Simulation summary

When a single Cu adatom on one layer of pseudomorphic Ag on Ru(0001) is calculated with transition-state theory on PBEsol with r²SCAN+rVV10's prefactor (remark: not checked against measurements; the added element's arrangement is assumed; only a scale, as the barrier is under 3 kT), the rate per path of hopping in the easiest direction (25 °C) is 1.2e+11 s⁻¹, the rate per path of hopping in the easiest direction (100 °C) is 2.1e+11 s⁻¹, the rate per path of hopping in the easiest direction (250 °C) is 3.9e+11 s⁻¹ and the rate per path of hopping in the easiest direction (400 °C) is 5.6e+11 s⁻¹.

When a single Au adatom on unpassivated Ti-terminated TiN(111) is calculated with transition-state theory on RPBE with rev-vdW-DF2's prefactor (remark: the same calculation in r2SCAN+rVV10 missed its lab check on barriers; the program warned about an electronic state; the slab's magnetism may be an artefact), the rate per path of hopping in the easiest direction (25 °C) is 1.4e+10 s⁻¹ and the rate per path of hopping in the easiest direction (100 °C) is 3.4e+10 s⁻¹.

When a Pd adatom on Ni(111) is calculated with transition-state theory on RPBE (remark: the same calculation in r2SCAN+rVV10 missed its lab check on barriers; only a scale, as the barrier is under 3 kT), the rate per path of hopping in the easiest direction (25 °C) is 1e+11 s⁻¹, the rate per path of hopping in the easiest direction (100 °C) is 1.7e+11 s⁻¹, the rate per path of hopping in the easiest direction (250 °C) is 3.2e+11 s⁻¹ and the rate per path of hopping in the easiest direction (400 °C) is 4.6e+11 s⁻¹.

When Co/Cu(111) (single adatom, 3% biaxial tensile strain) is calculated with transition-state theory on r²SCAN+rVV10 (remark: not checked against measurements; only a scale, as the barrier is under 3 kT), the rate per path of hopping in the easiest direction (25 °C) is 4e+11 s⁻¹, the rate per path of hopping in the easiest direction (100 °C) is 5.7e+11 s⁻¹, the rate per path of hopping in the easiest direction (250 °C) is 8.4e+11 s⁻¹ and the rate per path of hopping in the easiest direction (400 °C) is 1e+12 s⁻¹.

When a single Ir atom adsorbed on W(110) precovered with a (2×1) half monolayer of O in threefold hollows is calculated with transition-state theory on RPBE with r²SCAN+rVV10's prefactor (remark: the same calculation in r2SCAN+rVV10 missed its lab check on barriers), the rate per path of hopping in the easiest direction (25 °C) is 9.1e-08 s⁻¹, the rate per path of hopping in the easiest direction (100 °C) is 0.00069 s⁻¹, the rate per path of hopping in the easiest direction (250 °C) is 18 s⁻¹ and the rate per path of hopping in the easiest direction (400 °C) is 5200 s⁻¹.

We ran transition-state theory on r²SCAN+rVV10 on a single Rh adatom on two layers of pseudomorphic Cu on Rh(111) (remark: not checked against measurements; the program warned about an electronic state; the slab's magnetism may be an artefact; the added element's arrangement is assumed; the prefactor is assumed, and may be tenfold off; only a scale, as the barrier is under 3 kT) and found that its rate per path of hopping in the easiest direction (250 °C) is 8e+11 s⁻¹ and its rate per path of hopping in the easiest direction (400 °C) is 1.8e+12 s⁻¹.

We ran transition-state theory on HSE06//r²SCAN+rVV10 with r²SCAN+rVV10's prefactor on an individual molybdenum atom adsorbed on Si(111) whose outermost atoms are each terminated by one chlorine atom (remark: the same calculation in r2SCAN+rVV10 missed its lab check on barriers; it has partly or wholly broken a bond of the surface; assumes that the spin changes freely along the path) and found that its rate per path of hopping in the easiest direction (25 °C) is 54 s⁻¹, its rate per path of hopping in the easiest direction (100 °C) is 9600 s⁻¹, its rate per path of hopping in the easiest direction (250 °C) is 3.5e+06 s⁻¹ and its rate per path of hopping in the easiest direction (400 °C) is 9.4e+07 s⁻¹.

We ran transition-state theory on RPBE with r²SCAN+rVV10's prefactor on a single Ru adatom on the Mo(110) surface alloy with 25 at.% Sn in the outermost layer (remark: not checked against measurements; the added element's arrangement is assumed) and found that its rate per path of hopping in the easiest direction (25 °C) is 7.3e-08 s⁻¹, its rate per path of hopping in the easiest direction (100 °C) is 0.00053 s⁻¹, its rate per path of hopping in the easiest direction (250 °C) is 13 s⁻¹ and its rate per path of hopping in the easiest direction (400 °C) is 3600 s⁻¹.

We ran transition-state theory on rev-vdW-DF2 with r²SCAN+rVV10's prefactor on a single W adatom on monolayer WSe2 (remark: the same calculation in r2SCAN+rVV10 missed its lab check on barriers; the adatom is metastable, as it's lower once it enters or rearranges the surface) and found that its rate per path of hopping in the easiest direction (25 °C) is 2.7e+07 s⁻¹, its rate per path of hopping in the easiest direction (100 °C) is 3e+08 s⁻¹, its rate per path of hopping in the easiest direction (250 °C) is 4.8e+09 s⁻¹ and its rate per path of hopping in the easiest direction (400 °C) is 2.2e+10 s⁻¹.

When a single Ru adatom on Ta(110) under 1.5% of biaxial tension is calculated with transition-state theory on PBEsol with r²SCAN+rVV10's prefactor (remark: not checked against measurements), the rate per path of hopping in the easiest direction (25 °C) is 1.3 s⁻¹, the rate per path of hopping in the easiest direction (100 °C) is 340 s⁻¹, the rate per path of hopping in the easiest direction (250 °C) is 200000 s⁻¹ and the rate per path of hopping in the easiest direction (400 °C) is 6.9e+06 s⁻¹.

When a Mo adatom on Al(110) is calculated with transition-state theory on RPBE with r²SCAN+rVV10's prefactor (remark: the same calculation in r2SCAN+rVV10 missed its lab check on barriers; the adatom is metastable, as it's lower once it enters or rearranges the surface; the prefactor is assumed, and may be tenfold off), the rate per path of hopping in the easiest direction (25 °C) is 3.4e+07 s⁻¹, the rate per path of hopping in the easiest direction (100 °C) is 3.6e+08 s⁻¹, the rate per path of hopping in the easiest direction (250 °C) is 5.5e+09 s⁻¹ and the rate per path of hopping in the easiest direction (400 °C) is 2.5e+10 s⁻¹.

We ran transition-state theory on RPBE with r²SCAN+rVV10's prefactor on a Mo adatom on Au(100) (remark: the same calculation in r2SCAN+rVV10 missed its lab check on barriers; the adatom is metastable, as it's lower once it enters or rearranges the surface; functionals disagree on its spin) and found that its rate per path of hopping in the easiest direction (25 °C) is 0.56 s⁻¹, its rate per path of hopping in the easiest direction (100 °C) is 210 s⁻¹, its rate per path of hopping in the easiest direction (250 °C) is 170000 s⁻¹ and its rate per path of hopping in the easiest direction (400 °C) is 7.3e+06 s⁻¹.

When a single Au adatom on bare NiSi(010), in the setting Pnma, whose b is the shortest axis is calculated with transition-state theory on RPBE with r²SCAN+rVV10's prefactor (remark: the same calculation in r2SCAN+rVV10 missed its lab check on barriers; the thin slab distorts; the surface is metastable, as it has a lower form; only a scale, as the barrier is under 3 kT), the rate per path of hopping in the easiest direction (250 °C) is 1.4e+11 s⁻¹ and the rate per path of hopping in the easiest direction (400 °C) is 2.5e+11 s⁻¹.

When a single Ir adatom on Ir(110) is calculated with transition-state theory on r²SCAN+rVV10 with PBEsol's prefactor (remark: this method missed its lab check on barriers; the program warned about an electronic state; the slab's magnetism may be an artefact), the rate per path of hopping in the easiest direction (25 °C) is 1.1e-06 s⁻¹, the rate per path of hopping in the easiest direction (100 °C) is 0.0046 s⁻¹, the rate per path of hopping in the easiest direction (250 °C) is 59 s⁻¹ and the rate per path of hopping in the easiest direction (400 °C) is 11000 s⁻¹.

We ran transition-state theory on rev-vdW-DF2 with r²SCAN+rVV10's prefactor on a single Al adatom on monolayer MoS2 (remark: the same calculation in r2SCAN+rVV10 missed its lab check on barriers) and found that its rate per path of hopping in the easiest direction (25 °C) is 4.1e+09 s⁻¹, its rate per path of hopping in the easiest direction (100 °C) is 1.7e+10 s⁻¹, its rate per path of hopping in the easiest direction (250 °C) is 9.1e+10 s⁻¹ and its rate per path of hopping in the easiest direction (400 °C) is 2.3e+11 s⁻¹.

When a Mo monomer on bare RuAl(110) is calculated with transition-state theory on rev-vdW-DF2 (remark: the same calculation in r2SCAN+rVV10 missed its lab check on barriers), the rate per path of hopping in the easiest direction (25 °C) is 2.6e-12 s⁻¹, the rate per path of hopping in the easiest direction (100 °C) is 1.9e-07 s⁻¹, the rate per path of hopping in the easiest direction (250 °C) is 0.065 s⁻¹ and the rate per path of hopping in the easiest direction (400 °C) is 76 s⁻¹.